Computed values

According to PBEsol, Mn$_{2}$CrB$_{6}$ in P6/mmm has an energy of formation of -0.34 eV/atom.

At the HSE06 level, Be$_{3}$Zn$_{3}$S$_{4}$Te$_{2}$ in P3m1 (+1.5% biaxial strain parallel to (0001), zero out-of-plane strain) shows a calculated band gap of 2.30 eV.